Relaxed structures from a DFT study of these cases:
- a Ga dangling bond (backed by three N) with added F near the interface of Si3N4 on GaN(1-100)
- a Ga dangling bond (backed by three N) near the interface of Si3N4 on GaN(1-100)

They can include metastable forms and reference structures, such as a clean host or a free molecule. Learned potentials proposed many of the starting structures, and made any amorphous part.

A periodic cell (FGa80H18N150Si50, charge -1), relaxed in r2SCAN:
299
Lattice="12.7344 0 0 0 10.3688 0 -0.7444 -0.0573 24.4299" pbc="T T T"
Ga 4.679 2.421 0.452
Ga 10.938 2.445 0.528
Ga 7.781 2.591 0.454
N 4.551 4.466 0.524
N 1.416 9.606 0.612
Ga 1.46 2.529 0.663
N 10.822 4.46 0.746
N 1.281 4.574 0.692
N 7.69 4.606 0.694
N 10.837 9.692 0.685
Ga 1.272 7.687 0.913
Ga 4.549 7.747 0.934
Ga 10.829 7.728 0.924
N 4.732 9.688 0.854
Ga 7.707 7.715 0.964
N 7.766 9.654 0.975
N 9.336 1.952 1.538
Ga 12.533 10.337 1.52
N 3.089 1.927 1.592
N 12.536 1.922 1.553
N 6.25 1.986 1.571
Ga 2.942 5.132 1.575
Ga 3.027 10.336 1.642
Ga 9.352 0.016 1.735
Ga 6.102 5.126 1.684
Ga 9.273 5.137 1.742
Ga 12.436 5.144 1.698
N 2.907 7.084 1.747
Ga 6.217 0.051 1.799
N 6.099 7.062 1.833
N 12.405 7.103 1.836
N 9.28 7.076 1.864
Ga 12.517 2.546 3.439
Ga 3.021 2.557 3.445
Ga 9.336 2.562 3.447
N 2.956 4.509 3.421
N 12.518 9.722 3.411
Ga 6.176 2.569 3.454
N 6.132 4.505 3.493
N 9.304 4.498 3.544
N 12.483 4.494 3.51
N 2.968 9.69 3.468
N 9.356 9.717 3.543
Ga 2.933 7.726 3.575
Ga 6.126 7.74 3.627
Ga 9.313 7.754 3.634
Ga 12.468 7.763 3.608
N 6.169 9.703 3.583
N 1.395 1.936 4.36
N 4.589 1.904 4.386
N 7.758 1.937 4.403
N 10.932 1.929 4.391
Ga 1.367 5.139 4.41
Ga 4.529 5.134 4.416
Ga 4.549 10.331 4.44
Ga 10.959 10.35 4.424
Ga 1.369 10.356 4.373
Ga 7.763 -0.006 4.464
Ga 10.905 5.146 4.465
Ga 7.711 5.153 4.468
N 1.333 7.098 4.459
N 4.519 7.095 4.49
N 7.725 7.104 4.506
N 10.898 7.102 4.524
Ga 4.569 2.541 6.248
Ga 1.389 2.558 6.24
N 1.369 4.505 6.248
N 4.545 4.452 6.193
N 1.349 9.725 6.21
Ga 7.739 2.565 6.275
Ga 10.931 2.561 6.262
N 7.724 4.508 6.287
N 10.907 4.505 6.292
Ga 4.537 7.732 6.335
Ga 10.903 7.739 6.343
Ga 1.316 7.77 6.276
Ga 7.766 7.781 6.314
N 4.541 9.699 6.264
N 7.772 9.729 6.27
N 10.948 9.7 6.258
N -0.204 1.921 7.189
N 2.967 1.907 7.18
N 6.156 1.916 7.205
N 9.346 1.927 7.197
Ga -0.215 5.132 7.195
Ga 9.304 5.139 7.226
Ga 2.977 5.153 7.219
Ga 6.118 5.163 7.236
N 9.321 7.091 7.242
N 12.49 7.087 7.214
N 2.854 7.17 7.169
N 6.22 7.181 7.189
Ga -0.202 10.34 7.189
Ga 2.942 10.324 7.174
Ga 6.149 10.333 7.163
Ga 9.357 10.347 7.176
F 4.542 5.917 8.139
Ga 2.963 2.545 9.039
N -0.231 4.478 9.033
Ga -0.242 7.713 9.039
Ga 2.96 7.735 9.038
N -0.189 9.669 9.021
N 2.953 9.702 9.013
N 6.15 9.717 8.98
N 9.343 9.669 8.981
Ga -0.196 2.53 9.053
Ga 9.342 2.548 9.054
Ga 6.173 2.559 9.073
N 2.9 4.449 9.094
N 6.213 4.462 9.104
N 9.303 4.494 9.066
Ga 9.278 7.714 9.074
Ga 6.116 7.751 9.066
Ga 4.562 0.013 9.878
N 10.887 7.042 9.942
N 1.345 7.076 9.949
Ga 7.755 10.331 9.877
Ga 10.932 10.28 9.907
N 1.396 1.876 10.005
N 7.776 1.915 10.01
N 10.945 1.865 9.973
N 4.55 1.968 10.01
Ga 1.355 5.109 9.974
Ga 10.907 5.09 9.95
Ga 4.57 5.171 9.986
N 7.692 7.094 10.042
Ga 1.391 10.301 9.996
Ga 7.719 5.136 10.054
N 4.529 7.18 10.084
Ga 1.299 7.722 11.748
N 10.942 9.581 11.691
N 7.752 9.675 11.651
N 4.612 9.805 11.67
Ga 1.451 2.519 11.835
Ga 10.972 2.451 11.825
N 10.898 4.394 11.76
N 1.391 4.463 11.808
Ga 10.829 7.639 11.76
Ga 4.482 7.851 11.831
Ga 7.799 2.594 11.858
Ga 4.566 2.672 11.858
N 7.667 4.546 11.927
N 4.606 4.616 11.892
Ga 7.64 7.752 11.893
N 1.429 9.68 11.865
Ga 6.225 0.059 12.555
N -0.308 6.96 12.642
Ga 9.355 10.141 12.621
N 6.175 1.978 12.654
Ga -0.243 4.959 12.718
N 2.842 7.101 12.731
Ga -0.233 10.239 12.749
Ga 3.132 -0.026 12.779
N 9.383 1.731 12.799
N -0.101 1.843 12.759
Ga 9.334 4.959 12.796
Ga 2.942 5.167 12.762
N 9.269 6.943 12.775
N 3.028 1.934 12.986
Ga 6.113 5.296 13.039
N 6.006 7.377 12.97
H 6.165 2.167 13.658
H 11.957 9.882 14.136
Si 2.662 7.989 14.241
N 3.838 9.172 14.164
N 8.969 9.208 14.22
Si -0.302 7.423 14.306
N 9.302 3.882 14.383
N -0.321 4.036 14.359
N 3.156 4.355 14.427
Si 9.277 7.548 14.447
Si 5.456 8.561 14.37
N 6.367 9.982 14.386
Si 9.582 2.191 14.513
Si -0.11 2.376 14.462
Si 2.907 2.667 14.646
N 1.049 8.456 14.634
N 6.017 5 15.001
N 10.879 7.515 14.975
N 11.165 1.772 15.139
Si 7.874 10.049 15.191
N 1.398 2.146 15.4
N 0.284 6.284 15.424
H 11.168 0.845 15.548
Si 4.47 4.426 15.526
N 8.424 6.327 15.504
N 8.578 1.238 15.636
N 2.871 7.149 15.702
N 4.271 2.653 15.806
N 5.573 7.581 15.772
Si 9.178 4.687 15.861
Si -0.363 4.821 15.852
Si 6.76 6.309 16.035
H 10.933 7.288 15.961
Si 1.268 7.44 16.1
H 7.322 3.525 16.462
N 10.776 4.852 16.522
N 7.689 9.053 16.555
Si 4.19 7.117 16.698
H 6.715 8.8 16.693
N 2.228 0.107 16.896
N 8.246 3.57 16.893
N 4.258 5.373 16.994
Si 1.616 1.755 17.138
H 1.587 4.864 17.112
N 0.644 4.505 17.237
Si 8.646 1.892 17.299
Si 4.422 2.239 17.467
N 0.793 8.016 17.578
H 9.906 9.775 17.584
Si 1.037 9.718 17.85
N 6.612 6.255 17.905
N 12.043 9.949 17.938
N 4.783 0.597 18.026
Si 8.532 9.473 17.953
N 2.847 2.516 18.142
Si 10.861 5.347 18.127
N 3.84 8.099 18.089
Si 3.428 9.842 18.102
N 5.62 3.288 18.235
N 7.74 0.673 18.314
N 0.233 2.003 18.272
N 10.1 2.122 18.277
Si 5.369 5.09 18.253
N 10.9 7.041 18.302
Si 12.079 8.214 18.47
Si 11.498 1.05 18.703
Si 0.369 3.705 18.726
H 2.319 6.202 18.866
Si 6.208 0.275 19.027
N 9.331 5.137 18.979
N 8.46 8.082 18.967
N 11.576 4.229 19.245
N 2.084 9.851 19.238
Si 6.859 7.508 19.274
Si 9.962 3.524 19.411
Si 9.534 6.845 19.39
Si 3.412 6.999 19.416
N 6.042 9.005 19.409
N 4.749 5.846 19.71
Si 5.798 2.771 19.902
Si 2.759 2.884 19.862
N 1.57 4.17 19.915
H 7.511 4.354 19.887
N -0.151 8.362 20.08
H 5.326 8.93 20.127
N 11.036 0.449 20.356
N 6.013 1.174 20.507
N 4.315 3.262 20.502
Si 1.479 8.931 20.519
N 6.962 3.838 20.58
N 2.82 7.837 20.816
N 9.45 2.832 20.93
N 2.114 1.815 21.009
H 12.064 3.362 20.96
N 9.979 6.892 21.006
N 6.879 7.216 21
Si 4.768 4.795 21.114
H 10.688 6.183 21.217
Si 11.866 9.502 21.167
H 7.006 6.257 21.287
H 2.779 1.157 21.394
Si 10.616 1.705 21.55
N -0.638 2.527 21.533
Si 1.739 4.981 21.465
N 0.686 9.783 21.805
Si 8.023 3.234 21.875
N 3.34 5.199 21.882
Si 0.948 2.322 22.151
Si 5.882 1.01 22.294
N 1.151 6.394 22.352
Si 9.777 7.829 22.384
Si 6.93 8.264 22.438
H 11.549 3.899 22.474
Si 2.611 7.457 22.507
N 10.975 9.058 22.534
N 8.506 9.034 22.632
N 1.195 3.921 22.658
N 5.574 4.848 22.683
N 5.732 9.584 22.663
N 8.44 4.608 22.849
N 11.438 4.848 22.85
N 7.115 2.103 22.901
N 2.678 9.186 23.107
N 10.136 1.322 23.189
N 4.422 1.256 23.296
Si 0.314 5.202 23.427
Si 4.065 5.29 23.432
Si 9.827 10.023 23.383
Si 1.202 10.08 23.385
Si 6.986 5.333 23.522
Si 4.177 9.922 23.532
N 1.005 1.389 23.56
Si 9.942 5.158 23.577
N 6.887 7.031 23.645
N 9.885 6.821 23.726
N 3.738 6.925 23.677
H 0.008 6.796 24.093
H 6.963 9.859 24.421

A periodic cell (FGa80H18N150Si50, net moment 1 μB), relaxed in r2SCAN:
299
Lattice="12.7344 0 0 0 10.3688 0 -0.7444 -0.0573 24.4299" pbc="T T T"
Ga 4.667 2.424 0.435
Ga 7.767 2.594 0.44
Ga 10.917 2.443 0.502
N 4.54 4.469 0.519
Ga 1.446 2.533 0.648
N 1.404 9.608 0.604
N 10.801 4.46 0.734
N 1.269 4.579 0.686
N 7.674 4.608 0.691
N 10.819 9.693 0.678
N 4.721 9.693 0.848
Ga 1.253 7.691 0.899
Ga 10.809 7.731 0.922
Ga 4.535 7.754 0.924
Ga 7.692 7.718 0.959
N 7.749 9.655 0.971
N 12.517 1.921 1.525
N 9.319 1.952 1.524
Ga 12.516 10.337 1.497
N 3.079 1.933 1.583
N 6.234 1.993 1.567
Ga 2.934 5.138 1.554
Ga 3.013 10.342 1.625
Ga 9.334 0.016 1.726
Ga 6.086 5.128 1.673
Ga 9.255 5.139 1.73
Ga 12.41 5.149 1.664
N 2.892 7.089 1.74
Ga 6.203 0.059 1.788
N 6.082 7.063 1.833
N 12.39 7.104 1.833
N 9.26 7.077 1.871
Ga 12.48 2.539 3.392
Ga 3.004 2.563 3.423
Ga 6.162 2.569 3.441
Ga 9.31 2.557 3.423
N 2.948 4.518 3.422
N 12.497 9.722 3.401
N 6.113 4.508 3.498
N 9.275 4.496 3.536
N 12.443 4.49 3.475
N 2.959 9.702 3.462
N 9.329 9.715 3.542
Ga 2.916 7.741 3.554
Ga 6.11 7.756 3.611
Ga 9.284 7.756 3.639
Ga 12.445 7.769 3.6
N 6.146 9.716 3.581
N 1.364 1.931 4.314
Ga 1.316 5.149 4.322
Ga 1.349 10.349 4.347
Ga 4.533 -0.01 4.428
N 4.57 1.941 4.405
N 7.739 1.932 4.4
N 10.907 1.927 4.368
Ga 10.877 5.146 4.441
Ga 4.528 5.157 4.39
Ga 10.936 10.349 4.406
Ga 7.695 5.158 4.456
N 1.325 7.103 4.46
N 4.501 7.107 4.487
N 7.688 7.107 4.527
N 10.877 7.099 4.522
Ga 7.741 10.354 4.467
Ga 1.315 2.554 6.15
Ga 10.892 2.556 6.226
N 1.312 4.511 6.174
N 1.339 9.711 6.204
N 10.923 9.697 6.247
Ga 4.563 2.568 6.258
Ga 7.73 2.568 6.253
N 4.531 4.523 6.272
N 7.694 4.515 6.284
N 10.878 4.504 6.276
Ga 10.873 7.741 6.33
Ga 1.31 7.769 6.273
Ga 4.543 7.776 6.301
Ga 7.7 7.751 6.342
N 4.533 9.72 6.261
N 7.729 9.703 6.284
Ga 2.901 5.271 6.891
N 2.913 1.912 7.096
N 6.141 1.939 7.212
N 9.322 1.923 7.187
N 12.498 1.927 7.156
Ga 9.286 5.14 7.216
Ga 12.476 5.142 7.168
Ga 6.126 5.169 7.238
N 9.284 7.091 7.246
N 12.484 7.09 7.208
N 2.922 7.151 7.19
Ga 2.923 10.304 7.152
Ga 9.332 10.338 7.169
Ga 12.504 10.339 7.168
Ga 6.134 10.35 7.179
N 6.102 7.117 7.25
F 2.503 4.774 8.739
Ga 2.676 2.463 8.868
Ga 9.353 2.546 9.046
Ga 12.45 2.523 9.02
N -0.267 4.482 9.014
Ga 12.448 7.74 9.022
N -0.214 9.674 9
N 2.958 9.714 9.014
N 6.134 9.71 8.994
N 9.335 9.672 8.977
Ga 6.294 2.588 9.059
N 6.235 4.522 9.057
N 9.293 4.494 9.054
Ga 2.959 7.714 9.055
Ga 6.099 7.731 9.097
Ga 9.266 7.727 9.076
Ga 4.568 0.059 9.89
N 10.873 7.047 9.944
Ga 7.758 10.333 9.886
Ga 10.915 10.284 9.91
N 1.276 1.849 9.971
N 7.829 1.919 10.027
N 10.922 1.865 9.977
Ga 10.867 5.099 9.954
N 4.5 6.979 9.996
N 1.315 7.127 9.954
Ga 1.353 10.272 9.99
N 3.83 3.182 10.055
Ga 1.129 5.234 10.068
Ga 7.754 5.166 10.069
N 7.685 7.112 10.055
N 4.851 2.035 10.213
Ga 4.731 4.967 10.179
N 4.639 9.762 11.646
N 10.967 9.589 11.691
N 7.778 9.687 11.657
Ga 1.535 2.532 11.793
Ga 11.009 2.455 11.832
N 10.937 4.401 11.755
N 1.451 4.485 11.779
Ga 10.841 7.65 11.768
Ga 1.305 7.759 11.778
Ga 4.51 7.783 11.787
Ga 7.839 2.595 11.887
N 7.709 4.55 11.924
Ga 7.667 7.77 11.915
N 1.448 9.702 11.86
Ga 4.65 2.718 12.082
N 4.745 4.666 12.089
Ga 6.249 0.055 12.57
N -0.291 6.963 12.64
Ga 9.383 10.152 12.633
N -0.043 1.869 12.743
Ga -0.215 4.964 12.735
N 2.863 7.114 12.717
N 9.43 1.735 12.805
N 6.273 1.968 12.786
Ga 9.373 4.96 12.802
Ga 2.997 5.188 12.8
N 9.291 6.945 12.783
Ga -0.211 10.268 12.752
Ga 3.168 10.337 12.774
N 3.065 1.931 13.01
N 6.028 7.392 12.968
Ga 6.214 5.338 13.15
H 6.35 2.092 13.797
H 11.984 9.906 14.137
Si 2.686 8 14.242
N 3.861 9.18 14.161
N 8.986 9.209 14.221
Si -0.283 7.427 14.308
N 9.323 3.885 14.383
N -0.29 4.043 14.357
Si 5.473 8.565 14.38
N 6.389 9.976 14.399
Si 9.614 2.194 14.521
Si -0.075 2.382 14.456
N 3.161 4.36 14.456
Si 9.297 7.552 14.46
N 1.069 8.459 14.619
Si 2.921 2.669 14.676
N 10.901 7.524 14.979
N 11.2 1.78 15.132
N 6.057 5.003 15.069
Si 7.898 10.049 15.199
N 1.413 2.148 15.409
N 0.308 6.286 15.416
N 8.443 6.334 15.513
H 11.207 0.865 15.567
N 8.604 1.239 15.635
Si 4.489 4.432 15.553
N 2.891 7.157 15.696
N 4.289 2.659 15.817
N 5.588 7.584 15.779
Si 9.193 4.689 15.865
Si -0.343 4.826 15.857
H 10.959 7.302 15.967
Si 6.787 6.328 16.08
Si 1.288 7.444 16.098
H 7.332 3.538 16.463
N 10.794 4.855 16.517
N 7.71 9.05 16.559
Si 4.202 7.124 16.706
H 6.729 8.83 16.704
N 2.237 0.11 16.895
N 8.259 3.571 16.89
N 4.26 5.383 17.009
Si 1.623 1.755 17.149
H 1.604 4.864 17.12
N 0.66 4.509 17.238
Si 8.657 1.896 17.302
Si 4.432 2.241 17.478
N 0.799 8.02 17.569
H 9.919 9.78 17.593
Si 1.044 9.721 17.846
N 6.622 6.264 17.925
N 12.051 9.954 17.931
N 4.791 0.599 18.029
Si 8.545 9.478 17.963
N 2.855 2.518 18.145
Si 10.87 5.352 18.124
N 3.846 8.104 18.091
Si 3.434 9.846 18.105
N 5.627 3.295 18.239
N 7.747 0.677 18.31
N 0.239 2.007 18.273
N 10.11 2.127 18.275
Si 5.373 5.097 18.265
N 10.903 7.047 18.292
Si 12.083 8.219 18.462
Si 11.504 1.052 18.702
Si 0.375 3.708 18.727
H 2.316 6.209 18.862
Si 6.216 0.28 19.029
N 9.338 5.142 18.969
N 8.469 8.091 18.977
N 11.582 4.235 19.243
N 2.087 9.854 19.237
Si 6.869 7.518 19.286
Si 9.967 3.53 19.408
Si 9.542 6.847 19.387
Si 3.41 7.001 19.417
N 6.049 9.011 19.413
N 4.745 5.849 19.715
Si 5.801 2.776 19.906
Si 2.763 2.886 19.865
N 1.574 4.172 19.913
H 7.513 4.359 19.885
N -0.152 8.363 20.073
H 5.325 8.936 20.122
N 11.033 0.448 20.349
N 6.02 1.18 20.505
N 4.317 3.262 20.506
Si 1.477 8.934 20.515
N 6.962 3.848 20.579
N 2.815 7.839 20.815
N 9.448 2.838 20.924
N 2.113 1.816 21.007
H 12.059 3.366 20.959
N 9.982 6.887 21.004
N 6.877 7.215 21.003
Si 4.763 4.798 21.115
H 10.691 6.179 21.217
Si 11.861 9.501 21.16
H 7.013 6.256 21.286
H 2.776 1.158 21.394
Si 10.611 1.705 21.54
N -0.643 2.527 21.526
Si 1.734 4.982 21.461
N 0.68 9.787 21.798
Si 8.02 3.238 21.87
N 3.332 5.202 21.88
Si 0.943 2.322 22.143
Si 5.879 1.012 22.289
N 1.143 6.396 22.349
Si 9.772 7.828 22.379
Si 6.923 8.265 22.436
H 11.537 3.899 22.469
Si 2.602 7.459 22.502
N 10.968 9.058 22.529
N 8.499 9.033 22.626
N 1.186 3.922 22.654
N 5.565 4.848 22.683
N 5.726 9.586 22.659
N 8.429 4.612 22.845
N 11.427 4.847 22.847
N 7.109 2.107 22.896
N 2.67 9.187 23.104
N 10.124 1.321 23.176
N 4.417 1.258 23.289
Si 0.305 5.203 23.416
Si 4.057 5.294 23.427
Si 9.814 10.023 23.372
Si 1.195 10.082 23.375
Si 6.975 5.337 23.518
Si 4.17 9.924 23.522
N 1.002 1.391 23.554
Si 9.928 5.162 23.567
N 6.876 7.034 23.645
N 9.873 6.824 23.725
N 3.729 6.927 23.674
H -0.011 6.805 24.08
H 6.945 9.857 24.416

A periodic cell (FGa80H18N150Si50, charge +1), relaxed in r2SCAN:
299
Lattice="12.7344 0 0 0 10.3688 0 -0.7444 -0.0573 24.4299" pbc="T T T"
Ga 4.685 2.423 0.471
Ga 7.787 2.595 0.47
N 4.554 4.468 0.532
Ga 10.941 2.452 0.55
N 1.418 9.608 0.608
Ga 1.462 2.527 0.687
N 10.825 4.465 0.742
N 1.291 4.572 0.684
N 7.689 4.61 0.699
N 10.838 9.697 0.692
Ga 1.27 7.693 0.928
Ga 4.558 7.749 0.93
Ga 10.829 7.734 0.945
N 4.74 9.691 0.851
Ga 7.711 7.724 0.967
N 7.77 9.66 0.973
N 9.338 1.956 1.544
Ga 12.533 10.335 1.538
N 3.097 1.925 1.599
N 12.54 1.919 1.556
N 6.254 1.992 1.58
Ga 2.95 5.133 1.587
Ga 9.351 0.019 1.746
Ga 6.106 5.127 1.702
Ga 12.437 5.143 1.702
N 2.913 7.086 1.733
Ga 3.036 10.337 1.655
Ga 6.225 0.057 1.804
Ga 9.275 5.14 1.753
N 6.105 7.064 1.823
N 12.413 7.103 1.842
N 9.274 7.078 1.87
Ga 12.523 2.539 3.449
N 2.977 4.509 3.423
N 12.521 9.708 3.418
Ga 3.021 2.557 3.456
Ga 6.181 2.574 3.469
Ga 9.338 2.561 3.46
N 6.129 4.51 3.512
N 9.302 4.497 3.548
N 12.479 4.488 3.496
N 2.982 9.686 3.47
N 9.351 9.716 3.549
Ga 2.938 7.724 3.577
Ga 6.132 7.752 3.613
Ga 9.303 7.754 3.644
Ga 12.475 7.751 3.633
N 6.17 9.713 3.582
N 1.4 1.902 4.347
N 4.592 1.933 4.408
N 7.76 1.932 4.415
N 10.934 1.929 4.39
Ga 1.369 5.119 4.394
Ga 4.532 5.152 4.441
Ga 1.376 10.329 4.384
Ga 4.556 10.355 4.441
Ga 10.958 10.354 4.423
Ga 10.909 5.141 4.473
Ga 7.715 5.156 4.472
N 1.352 7.084 4.474
N 4.536 7.104 4.471
N 7.709 7.106 4.522
N 10.885 7.096 4.512
Ga 7.762 10.354 4.479
Ga 1.387 2.527 6.226
N 1.382 4.437 6.172
N 1.375 9.691 6.224
Ga 4.566 2.566 6.272
Ga 7.749 2.57 6.278
Ga 10.941 2.55 6.269
N 4.557 4.511 6.269
N 7.722 4.512 6.293
N 10.905 4.495 6.294
Ga 1.363 7.721 6.318
Ga 7.719 7.747 6.343
Ga 4.583 7.78 6.293
Ga 10.862 7.768 6.32
N 4.566 9.73 6.259
N 7.752 9.702 6.287
N 10.931 9.72 6.251
Ga 6.154 -0.009 7.171
N -0.2 1.891 7.188
N 2.977 1.907 7.188
N 6.16 1.94 7.217
N 9.342 1.924 7.202
Ga -0.199 5.13 7.207
Ga 9.316 5.135 7.225
Ga 2.951 5.151 7.217
Ga 6.132 5.153 7.223
N 6.14 7.107 7.242
N 9.289 7.087 7.243
N 3.041 7.169 7.17
N 12.418 7.152 7.17
Ga -0.198 10.31 7.185
Ga 2.954 10.324 7.175
Ga 9.349 10.344 7.175
F 1.369 5.881 8.117
Ga 2.996 2.549 9.042
Ga -0.231 7.707 9.031
Ga 2.937 7.734 9.033
N -0.184 9.674 9.034
N 2.962 9.7 9.018
N 6.154 9.709 8.984
N 9.343 9.666 8.986
Ga -0.205 2.501 9.054
Ga 9.344 2.545 9.054
Ga 6.161 2.582 9.07
N 12.45 4.408 9.079
N 3.057 4.457 9.106
N 6.158 4.523 9.066
N 9.277 4.49 9.07
Ga 9.289 7.711 9.068
Ga 6.124 7.753 9.067
Ga 4.564 0.009 9.872
Ga 1.377 5.128 9.936
N 10.884 7.033 9.946
Ga 7.759 10.337 9.866
Ga 10.934 10.271 9.906
N 10.929 1.845 9.987
N 1.419 1.886 10.001
N 7.761 1.929 10.009
N 4.573 1.954 10.029
Ga 4.588 5.148 10.023
Ga 7.708 5.144 10.035
Ga 10.895 5.073 9.953
N 4.533 7.107 9.986
N 7.692 7.095 10.043
Ga 1.399 10.306 9.996
N 1.345 7.152 10.051
Ga 10.834 7.641 11.749
N 10.947 9.582 11.707
N 7.761 9.67 11.651
N 4.608 9.758 11.659
Ga 1.456 2.534 11.82
Ga 10.974 2.463 11.815
N 10.888 4.403 11.779
N 1.403 4.476 11.8
Ga 1.293 7.774 11.799
Ga 4.473 7.801 11.767
Ga 7.791 2.589 11.854
Ga 4.566 2.666 11.866
N 7.654 4.541 11.915
N 4.617 4.613 11.911
Ga 7.639 7.741 11.875
N 1.436 9.722 11.895
Ga 6.218 0.046 12.515
Ga 9.361 10.158 12.599
N 6.173 1.957 12.665
Ga -0.234 4.979 12.699
N -0.326 6.983 12.676
N 2.857 7.114 12.746
Ga -0.228 10.278 12.749
Ga 3.137 -0.027 12.775
N 9.38 1.733 12.807
N -0.101 1.874 12.759
Ga 9.324 4.945 12.785
Ga 2.938 5.171 12.764
N 9.268 6.935 12.792
N 5.996 7.359 12.946
N 3.039 1.933 12.987
Ga 6.119 5.276 13.042
H 6.165 2.144 13.67
H 11.979 9.925 14.145
N 3.86 9.179 14.187
N 8.915 9.194 14.214
Si -0.318 7.5 14.308
Si 2.673 7.998 14.254
Si 5.456 8.506 14.338
N 6.413 9.919 14.344
N 9.284 3.886 14.388
N -0.3 4.073 14.358
N 3.159 4.359 14.432
Si 9.251 7.511 14.447
Si 9.591 2.201 14.51
Si -0.102 2.407 14.456
Si 2.915 2.668 14.637
N 1.061 8.48 14.652
N 6.024 4.988 15.009
N 10.853 7.7 14.994
N 11.173 1.808 15.145
Si 7.866 10.07 15.228
N 1.402 2.156 15.395
Si 4.472 4.42 15.528
N 8.418 6.331 15.52
N 0.185 6.355 15.456
H 11.191 0.885 15.563
N 8.599 1.231 15.651
N 2.848 7.128 15.708
N 4.282 2.648 15.8
Si -0.385 4.846 15.848
N 5.572 7.569 15.769
Si 9.171 4.683 15.867
Si 6.746 6.288 16.044
H 10.903 7.674 16.009
Si 1.253 7.459 16.112
H 7.309 3.516 16.478
N 10.76 4.857 16.522
N 7.674 9.082 16.583
Si 4.18 7.109 16.698
H 6.722 8.737 16.677
N 2.228 0.112 16.9
N 8.237 3.559 16.899
N 4.258 5.369 16.999
Si 1.619 1.762 17.122
H 1.589 4.872 17.084
N 0.64 4.534 17.22
Si 8.654 1.891 17.324
Si 4.428 2.241 17.46
N 0.799 8.027 17.599
H 9.903 9.778 17.604
N 6.607 6.254 17.913
Si 1.041 9.729 17.862
N 4.789 0.601 18.021
Si 8.529 9.479 17.982
N 12.047 9.956 17.955
N 2.849 2.525 18.127
Si 10.855 5.364 18.122
N 3.844 8.102 18.084
Si 3.435 9.848 18.099
N 5.625 3.291 18.237
N 7.744 0.683 18.33
N 0.237 2.018 18.264
N 10.104 2.128 18.291
Si 5.363 5.093 18.263
N 10.897 7.058 18.308
Si 12.086 8.219 18.493
Si 11.509 1.064 18.707
Si 0.367 3.723 18.701
H 2.324 6.213 18.871
Si 6.202 0.277 19.034
N 9.327 5.145 18.978
N 8.453 8.082 18.974
N 11.579 4.244 19.239
N 2.096 9.861 19.246
Si 6.851 7.507 19.281
Si 9.966 3.54 19.421
Si 9.534 6.852 19.403
Si 3.421 7.012 19.419
N 6.032 9.006 19.41
N 4.746 5.853 19.726
Si 2.763 2.898 19.836
Si 5.81 2.769 19.901
N 1.573 4.185 19.891
H 7.503 4.372 19.899
N -0.143 8.367 20.101
H 5.353 8.941 20.166
N 11.056 0.472 20.37
N 6.017 1.177 20.51
N 4.317 3.266 20.48
Si 1.489 8.947 20.528
N 6.958 3.846 20.587
N 2.825 7.836 20.823
N 9.459 2.85 20.94
H -0.635 3.339 20.916
N 2.147 1.834 21.015
N 9.979 6.898 21.015
N 6.879 7.225 21.004
Si 4.781 4.787 21.123
H 10.684 6.186 21.231
Si 11.874 9.51 21.185
H 6.98 6.266 21.3
H 2.85 1.234 21.431
Si 1.726 4.996 21.437
N -0.613 2.513 21.505
Si 10.61 1.717 21.567
N 0.696 9.808 21.811
Si 8.023 3.244 21.886
N 3.325 5.104 21.906
Si 0.965 2.311 22.151
Si 5.889 1.018 22.304
H 11.536 3.954 22.432
N 1.195 6.398 22.368
Si 9.774 7.837 22.394
Si 6.935 8.278 22.442
Si 2.621 7.507 22.524
N 10.979 9.061 22.541
N 1.127 3.939 22.61
N 8.51 9.048 22.631
N 5.573 4.861 22.688
N 5.735 9.594 22.661
N 8.438 4.621 22.848
N 11.428 4.883 22.834
N 7.119 2.112 22.905
N 2.685 9.207 23.106
N 10.147 1.331 23.196
N 4.425 1.27 23.294
Si 0.3 5.229 23.448
Si 4.064 5.28 23.449
Si 9.832 10.031 23.398
Si 1.208 10.096 23.4
Si 6.989 5.337 23.534
Si 4.19 9.939 23.54
N 1.028 1.408 23.568
Si 9.934 5.169 23.586
N 6.892 7.038 23.642
N 9.874 6.833 23.739
N 3.744 6.923 23.659
H -0.025 6.772 24.101
H 6.973 9.87 24.421
